Simulation summary

A free-standing 0.73 nm thick (11-20) film of TaN (P-6m2) (5 atomic layers) was studied in RPBE on rescaled r2SCAN geometries (remark: not checked against measurements), where its energy ΔE above the bulk crystalline phase (T = 0 K) equals 0.526 eV/atom and its excess energy normalized by the nominal surface area at 0 K equals 2.82 J/m².
an unsupported 2-cation-layer (111) slab cleaved from ferroelectric o-HfO2 (Pca21) (polar axis c, with 1 × (OH⁻ added on the positive face and H⁺ added on the negative face) per 45 Å² cell) was studied in r2SCAN+rVV10 (remark: not checked against measurements), where its d_1,2 (cation layers numbered from the P+ surface) equals 2.937 Å.
Within rev-vdW-DF2, bilayer 1T-PtS2 with antiparallel AbC–CbA stacking order (at +4% biaxial strain, sites lettered from the bottom, anions in capitals) (remark: not checked against measurements; sensitive to the choice of valence shells) is found to have an E_tot − E_tot(AbC AcB stacking) of 133.73 meV per unit cell and a perpendicular distance between facing atomic planes of neighbouring layers of 3.627 Å.
Within ωB97X-D3(BJ), gaseous CHFCl⁻ (singlet, anion of: chlorofluoromethyl radical) is found to have a zero-point energy EZP of 0.430 eV.